DFT results

aminated monoclinic HfO2(001), with 3.8 bridging NH2 and 3.8 bridging OH per nm², band of the twist of NH2 bonded to two Hf (mixed with the wag of NH2 bonded to two Hf; 4 modes per cell), 1.1 nm² supercell by rev-vdW-DF2 (remark: not checked against measurements) -> IIR per cell (E ⊥ surface) 4.6 km/mol
wurtzite GaN with Lu on 33.3% of the cation sites, (0001) film at 0% biaxial strain, one quasi-random Ga32Lu16N48 cell by r2SCAN+rVV10 -> Bader charge of Ga (average) 1.63 e, Bader charge of Lu (average) 1.94 e, Bader charge of N (average) -1.73 e
vapor-phase elimination of atomic Cl from MoCl3Br to give MoCl2Br by ωB97M-V//ωB97X-D3(BJ) (remark: not checked against measurements) -> BDE(0 K) 3.32 eV
aqueous conversion of [Hf(C2H4NO2)2(OH)2(H2O)] (pentagonal bipyramidal, singlet, ligand bound by 2 amine N and 2 carboxyl O) to [Hf(C2H4NO2)(C2H5NO2)(OH)3] (octahedral, singlet, ligand bound by 1 amine N and 2 carboxyl O, protonated at amine N), balanced by liquid water; ligand, in any protonation state: glycinate by r2SCAN-D4/SMD//B3LYP-D4 with no outer waters (remark: not checked against measurements) -> ΔG° at 25 °C -5.3 kJ mol⁻¹
non-crystalline silicon oxycarbide containing 9 atom % C but no H (simulation cell Si42C10O64), reaction Si-O + H2 → Si-H + H-O of one molecule with one Si-O bond, TS, one representative site with initial d(Si–O) = 1.61 Å and ∠Si–O–Si = 121°, attacked Si neighbors 4 O, leaving O neighbors 2 Si by r2SCAN+rVV10 (remark: the glass is a bond-switching model; the attacked bond doesn't fully break) -> net Bader charge of the silicon atom under attack 3.20 e, Bader charge q(O) of the leaving atom -1.53 e, partial charge (Bader) on the attacking H of the molecule -0.58 e, partial charge (Bader) on the transferred H 0.54 e
Si–O bond cleavage in SiF3-OSiH3 (a cluster model of SiO2) by H3PO4 together with H3O⁺ in aqueous solution, associative route in 1 M pre-associated etchant with 3 extra explicit solvent waters by PBE0-D3(BJ)/SMD//B3LYP-D4 (remark: this method missed its lab check; the change with temperature is unreliable; rough, as its top isn't a saddle) -> log10 of the pseudo-first-order Eyring rate constant per bond in s⁻¹ at 80 °C and 1 mol/L preassociated etchant 4.4, log10 of the pseudo-first-order Eyring rate constant per bond in s⁻¹ at 160 °C and 1 mol/L preassociated etchant 4.3
gas-phase reaction cyclo[C(CH2CH3)(SiH3)CHCHCHCH] → cyclo[CH(CH2CH3)CHCHCHCH] + SiH2 by transition-state theory on CCSD(T)//PBE0-D3(BJ) with Lindemann falloff (remark: the same calculation in ωB97M-V missed its lab check on main-group rates) -> log10 k (s⁻¹) at 300 °C in 100 Pa N2 -11.7
IGZO (space group P2/m), Fe substitutional on Ga (Fe_Ga), Ga and Zn ordered in rows, charge +1, spin 2, about Cs symmetry, nucleus: In with 6 O at 2.13 to 2.33 Å, 3.66 Å from the atom with the most spin, mean of 2 alike by hybrid DFT (HSE06) (remark: the sign means little, as η is near 1) -> ¹¹⁵In nuclear quadrupole coupling constant 191 MHz, ηQ 0.91
monoclinic ZrO2 (space group P21/c), Tc on Zr's site, in its lowest form at each charge by hybrid DFT (HSE06) (remark: not checked against measurements) -> relaxation volume in charge state +1 with the Fermi level at the valence band maximum -6.2 Å³, relaxation volume for q = +1, EF at the CBM -6.8 Å³
tungsten trioxide (space group P2_1/c), interstitial Cu (Cu_i) by DFT (r2SCAN) (remark: the spin is unsure; a lower state may be missing) -> unpaired electron count at charge +3 0.0, unpaired electron count at charge +2 1, unpaired electron count at charge +1 0.0, local magnetic moment on the Cu atom in charge state +2, within its PAW sphere 0.62 Bohr magnetons
cleavage of the Ge–Si bond by aqueous F⁻ in the GeH(SiH3)2-SiH3 cluster model of SiGe, adduct-free direct pathway, 1 M etchant, 3 added explicit waters by ωB97M-V/SMD//B3LYP-D4 (remark: this method missed its lab check; ωB97M-V's barriers for Ge and SiGe are far above those from measured etch rates) -> gas-phase electronic contribution to the activation free energy at 25 °C 55.8 kJ mol⁻¹, implicit-solvent correction to the activation free energy at 25 °C 71.4 kJ mol⁻¹, zero-point energy contribution to the Gibbs free energy of activation at 25 °C -8.6 kJ mol⁻¹, ΔH‡_thermal (25 °C, excl. ZPE) 0.5 kJ mol⁻¹, ΔG‡ − ΔH‡ at 25 °C (entropic term, −TΔS‡) 54.2 kJ mol⁻¹
amorphous Ga-Zn oxide (Ga:Zn = 1:1), O atom (bonded to 1 Ga and 3 Zn; 2.39 Å from the defect) at an O vacancy (charge +2; the missing O was bonded to 2 Ga and 1 Zn; nearest metals Ga at 1.9 Å, Ga at 2.0 Å, Zn at 2.2 Å, Zn at 3.1 Å and Ga at 3.2 Å) by LAK on r2SCAN geometries (remark: such values missed their lab check; a learned potential made the glass) -> C_Q (e²qQ/h) of ¹⁷O -3.26 MHz
NbPSe (space group Immm), r2SCAN-relaxed structure, a < b < c by DFT (r2SCAN) -> areal ballistic conductance for transport normal to the (111) plane 0.347 ×10¹⁵ S/m²
attack of H3PO4 on Si(OH)3-OHf(OH)3 (a cluster representing hafnium silicate) that breaks the Si–O bond in water, with 3 extra explicit water molecules and 1 M etchant, via an associative route by ωB97M-V/SMD//B3LYP-D4 (remark: this method missed its lab check; the change with temperature is unreliable; the metal has fewer neighbors than in many solids, so may react far more easily than its film; the metal may hold too few waters; forms with a further bridge, which can be much lower, were left out) -> free energy of activation ΔG_act (80 °C, max. rise from reactants or any prior minimum) 65.5 kJ mol⁻¹, log10(k_Eyring/s⁻¹) per bond at 80 °C with 1 mol/L etchant 3.2, free energy of activation ΔG_act (160 °C, max. rise from reactants or any prior minimum) 67.9 kJ mol⁻¹, log10(k_Eyring/s⁻¹) per bond at 160 °C with 1 mol/L etchant 4.8
atomic F adsorbate/Mo(111) system by detailed balance with unit sticking on RPBE//rev-vdW-DF2 (remark: the same calculation in rev-vdW-DF2 missed its lab check on binding energies) -> log10 of the desorption rate constant in s⁻¹ at 200 °C -38.8, log10 of the desorption rate constant in s⁻¹ at 300 °C -29.6, log10 of the desorption rate constant in s⁻¹ at 400 °C -23.1
amorphous In-Ga-Zn oxide (In:Ga:Zn = 3:1:2), O atom (bonded to 3 In and 1 Ga at 1.99 to 2.36 Å), defect-free, quenched sample 6 by LAK on r2SCAN geometries (remark: such values missed their lab check; a learned potential made the glass) -> C_Q (e²qQ/h) of ¹⁷O -3.14 MHz
AlB2-type yttrium diboride, relaxed using the r2SCAN functional by PBEsol + Boltzmann transport with a constant mean free path (remark: the same calculation in r2SCAN missed its lab check; the mean Hall coefficient's sign depends on the scattering that is assumed) -> ordinary low-field Hall coefficient RH for B ∥ a at 295 K (negative for electrons) 0.761 ×10⁻¹⁰ m³/C, weak-field ordinary Hall constant at 295 K for a c-axis field (positive if hole-like) -0.424 ×10⁻¹⁰ m³/C, directional mean of the ordinary Hall coefficient for ωcτ ≪ 1 at 295 K (RH < 0 for electrons) 0.366 ×10⁻¹⁰ m³/C
amorphous oxide of In and Zn in the atomic ratio 1:5, O atom (bonded to 1 In and 3 Zn; 2.78 Å from the defect) at an O vacancy (charge +2; the missing O was bonded to 4 Zn; nearest metals Zn at 2.0 Å, Zn at 2.4 Å, Zn at 2.4 Å, Zn at 2.5 Å and Zn at 3.2 Å) by LAK on r2SCAN geometries (remark: such values missed their lab check; a learned potential made the glass; includes a lasting rearrangement of the glass) -> C_Q (e²qQ/h) of ¹⁷O -2.24 MHz
aluminum (space group Fm-3m), compressive loading in the [110] direction, uniaxial stress state by DFT (r2SCAN) (remark: past the first instability in r2SCAN) -> lowest vibrational frequency of a small supercell strained 14% in compression (rigid translations removed, imaginary shown as negative) -2.06 THz, lowest vibrational frequency of a small supercell strained 16% in compression (rigid translations removed, imaginary shown as negative) -3.60 THz, lowest vibrational frequency of a small supercell strained 25% in compression (rigid translations removed, imaginary shown as negative) -8.84 THz
bare palladium (111) facet, etch step CCl4(g) → CCl3 (on 2 Pd) + Cl (on 3 Pd), where the CCl3 is held only through its Cl, with no bond from its C to the surface (CCl4 breaking its C-Cl bond), surface unit cell of 1.05 nm² by r2SCAN+rVV10 (remark: not checked against measurements; a far lower form of the product probably exists; r2SCAN+rVV10's magnetism here may be an artefact) -> energy of the product relative to the separated reactants -1.34 eV
B adlayer on the Pt(111) surface, 1.29 nm² surface supercell by RPBE//rev-vdW-DF2 -> integral formation energy per adsorbate at 0.8 nm⁻², BH3(g)/H2(g) references -1.77 eV, integral formation energy per adsorbate at 2.3 nm⁻², BH3(g)/H2(g) references -1.77 eV
Ca/Hf co-doped rocksalt Al0.75Sc0.25N with 2.08% Ca and 2.08% Hf on the cation sites, σ = 0, single SQS configuration, Al34Sc12HfCaN48 by r2SCAN+rVV10 -> volume per cation 18.56 Å³
low quartz (silica), Mg–Sn defect pair (Mg_Si–Sn_Si), net spin moment: 0 μB for charge 0, 1 μB for charge -1 by DFT (r2SCAN) (remark: it has rearranged away from the named sites; a lower electronic state was found; one vibration describes it poorly; such values missed their lab check) -> Huang–Rhys factor on the q = 0 potential energy surface, starting from the q = -1 structure 74, ħω_eff, charge state q = 0, along the 0/-1 configuration coordinate 26 meV, Huang–Rhys factor on the q = -1 potential energy surface, starting from the q = 0 structure 180, ħω_eff, charge state q = -1, along the 0/-1 configuration coordinate 19 meV, emission linewidth at 0 K for electron capture by the 0 charge state 0.56 eV
pseudomorphic Fe on Nb(110), 1 monolayer by r2SCAN+rVV10 -> WF 3.97 eV, minimum first-layer–substrate Nb distance 2.54 Å, q_Bader per atom (first layer) -0.25 e, layer-resolved Hirshfeld spin moment per atom of the top layer, absolute value 2.80 Bohr magnetons, d-band center (εd) of the topmost layer relative to EF -1.10 eV
the transition state for diffusion of N into the Si-terminated MnP-type RhSi(011) surface, axes b < a < c, 1.3 N atoms/nm², between its most stable site on the surface and that up to 2.15 Å deep by rev-vdW-DF2 -> max. host atom displacement 0.48 Å, elastic energy of the host crystal 1.57 eV
GaEt3 adsorbed on hydroxylated wurtzite ZnO(0001), with 5.6 bridging OH per nm², coverage 0.92 per nm², intact by ωB97M-V//r2SCAN+rVV10 (remark: not checked against measurements; the slab has an unscreened polarization field; at best metastable, as a reacted form is lower in r2SCAN+rVV10; a bond of the surface opens) -> adsorption energy E_ads (negative = exothermic) -1.83 eV
monoclinic (P21/c) Hf0.25Zr0.75O2 with Ba on 6.25% of the cation sites and compensating vacancies on 3.12% of the O sites, stress-free, one quasi-random Zr23Hf7Ba2O62 cell by DFT (r2SCAN) -> mean static dielectric constant at fixed strain 20.2, lowest principal static κ at fixed strain 16.8, median principal value of the static relative permittivity tensor, constant strain 21.9, largest principal static εr at constant strain 22.0
amorphous indium gallium zinc oxide with an atomic ratio of In:Ga:Zn = 2:1:2, Zn atom (neighbours O at 1.92, 1.92, 2.02 and 2.09 Å; nearest metal Zn at 2.98 Å; 2.65 Å from the defect) at interstitial H (charge +1; as a hydroxyl; nearest metals In at 2.6 Å, Zn at 2.7 Å, In at 2.7 Å, In at 2.7 Å and In at 2.8 Å) by HSE06 on r2SCAN geometries (remark: such values missed their lab check; a learned potential made the glass) -> ⁶⁷Zn NMR quadrupolar coupling parameter C_Q -27.9 MHz, asymmetry parameter η of the electric field gradient tensor 0.78
amorphous In-Ga-Zn oxide (In:Ga:Zn = 10:1:1), In atom (neighbours O at 2.11, 2.12, 2.22, 2.35 and 2.37 Å; H at 1.94 Å; nearest metal In at 3.29 Å; 1.94 Å from the defect) at an O vacancy holding one H (charge +1; as H on metal; the missing O was bonded to 3 In; nearest metals In at 1.9 Å, In at 2.2 Å, In at 2.8 Å, In at 3.3 Å and In at 3.6 Å) by DFT (r2SCAN) (remark: such values missed their lab check, which had only other elements; a learned potential made the glass) -> ¹¹⁵In C_Q -107 MHz, asymmetry parameter η of the electric field gradient tensor 0.68
clean RuAl(110) surface, surface Al atom (bonded to 6 Ru and 3 Al, and to O of the adsorbate; 0.1 Å above the adsorbate-free surface's top heavy atom) beside intact adsorbed SO2, adsorbed at a surface density of 1.00 × 10¹⁴ per cm² by r2SCAN on r2SCAN+rVV10 geometries -> ground-state partial charge on Al from Bader analysis 2.04 e, Al Bader charge (core-hole state, incl. hole charge) 0.88 e
gaseous Ta(NtBu)F2, name: (tert-butylimido)difluorotantalum by binary-encounter-Bethe (BEB) theory on Hartree-Fock orbitals with an ωB97M-V threshold (remark: not checked against measurements; Hartree-Fock's electronic state may differ from DFT's) -> total electron-impact ionization cross section Q_ion(10 eV) 0.178 Å², total electron-impact ionization cross section Q_ion(12 eV) 0.686 Å², total electron-impact ionization cross section Q_ion(15 eV) 1.92 Å², total electron-impact ionization cross section Q_ion(20 eV) 5.39 Å², total electron-impact ionization cross section Q_ion(30 eV) 11.2 Å², total electron-impact ionization cross section Q_ion(50 eV) 16.3 Å²
beta-silicon nitride, interstitial Fe (Fe_i), charge 0, spin 1, about S6 symmetry, nucleus: N with 3 Si at 1.73 Å, 3.3 Å from the atom with the most spin, mean of 6 alike by hybrid DFT (HSE06) -> p-projected spin magnetization within the atom's PAW sphere -0.002 electrons